Simulation summary

Task: estimate the HSE06 result for the Zr-Si pair (Zr_Hf–Si_Hf) in monoclinic HfO2 (charge +1, spin 1/2, about C1 symmetry, nucleus: Hf with 7 O at 2.02 to 2.39 Å, 2.07 Å from the atom with the most spin) (remark: the isotropic part lacks core polarization).
Answer: isotropic hyperfine coupling constant of ¹⁷⁷Hf -22.9 MHz and ¹⁷⁷Hf dipolar HFC A_dip (A∥ = A_iso + 2A_dip) -0.99 MHz

Task: estimate the DD-PBE0 on HSE06 geometries result for Si on Hf's site next to a vacancy of O in HfZrO4 (Pc) (polar orthorhombic phase, Hf and Zr in alternate (001) planes, charge +1, spin 1/2, on the O site with 2 Hf and 2 Zr at a mean 2.19 Å, about C1 symmetry, nucleus: Hf with 7 O at 2.07 to 2.26 Å, 3.77 Å from the atom with the most spin) (remark: hardly checked against measurements for such a metal; this charge is never the stable one; the isotropic part lacks core polarization).
Answer: isotropic hyperfine coupling constant of ¹⁷⁷Hf 12.2 MHz and ¹⁷⁷Hf dipolar HFC A_dip (A∥ = A_iso + 2A_dip) 0.52 MHz